DFT results

the conversion of adsorbed NH3 and adsorbed oxygen into adsorbed NH2 and adsorbed OH on Al/Sc-terminated Al3Sc(111) was studied in harmonic transition-state theory on rev-vdW-DF2 (remark: this method missed its lab check on barriers), where its log10 of the forward rate constant in s⁻¹ (200 °C, per site at unit coverages) equals 0.3, its log10 of the forward rate constant in s⁻¹ (300 °C, per site at unit coverages) equals 2.3, its log10 of the forward rate constant in s⁻¹ (400 °C, per site at unit coverages) equals 3.7 and its log10 of the backward rate constant in s⁻¹ (300 °C, per site at unit coverages) equals 8.8.
the CCHCHCC* fragmentation step giving CHCC* + CHC* on a NiAl(110) slab with an Al/Ni mixed termination was studied in harmonic transition-state theory on r2SCAN+rVV10//rev-vdW-DF2 (remark: the same calculation in rev-vdW-DF2 missed its lab check on barriers), where its log10 of the forward rate constant in s⁻¹ (200 °C) equals -1.1, its log10 of the forward rate constant in s⁻¹ (300 °C) equals 1.4, its log10 of the forward rate constant in s⁻¹ (400 °C) equals 3.2 and its log10 of the backward rate constant in s⁻¹ (300 °C, per site at unit coverages) equals 6.1.